Calculated properties

Formula  Space group  Case  Functional  Remark  Substitutional energy [eV]
cubic Ir2ZnGa  Fm-3m, no. 225  gallium-site germanium, 1 in every 8 substituted  PET-OMat-S (machine-learned potential)  -  0.30
orthorhombic KMgTlSiTe4  I222, no. 23  tellurium-site phosphorus, 1 in every 16 substituted  HSE06  -  1.81
B11 TiAg  -  titanium-site tin, 1 in every 16 substituted  PET-MAD-S 1.6 (machine-learned potential)  -  -0.04
orthorhombic ordered CdS0.25Te0.75  Pmm2, no. 25  cadmium-site gallium (next to 4 Te), 1 in every 16 substituted  r2SCAN  doubtful  1.09
orthorhombic SrCuO2  -  strontium-site lutetium, 1 in every 8 substituted  r²SCAN+SOC  doubtful: it includes the strain energy of another functional's geometry  -1.33
orthorhombic ordered NbAs0.125P0.875  Amm2, no. 38  phosphorus-site sulfur (site 4 of 5), 1 in every 14 substituted  r²SCAN+rVV10  -  -0.46
tetragonal TbNiBC  P4/nmm, no. 129  nickel-site cobalt, 1 in every 8 substituted  r2SCAN  doubtful: it includes the strain energy of another functional's geometry  0.35
tetragonal MgLa2Cu4Si3  P-4m2, no. 115  magnesium-site indium, 1 in every 4 substituted  LDA  doubtful: it includes the strain energy of another functional's geometry  -0.45
trigonal NaHf2N3  P-3m1, no. 164  sodium-site silver, 1 in every 4 substituted  vdW-DF3-opt2  doubtful: it includes the strain energy of another functional's geometry  2.28
tetragonal NiAl5  I4/mcm, no. 140  aluminum-site silicon (10-fold site), 1 in every 40 substituted  r2SCAN  -  0.51
tetragonal MgYGe  I4/mmm, no. 139  germanium-site tin, 1 in every 10 substituted  r2SCAN  -  0.38
rhombohedral MgTe  R3m, no. 160  tellurium-site selenium (site 1 of 3), 1 in every 21 substituted  r2SCAN  -  -0.70